Calculated properties

Formula & Space group & Case & Functional & V/N [Å^3/atom] \\
\hline
ordered Cs₁.₅K₀.₅AuAs₀.₅P₀.₅ & Pm, #6 & -2% (001) biaxial strain & r²SCAN & 34.1 \\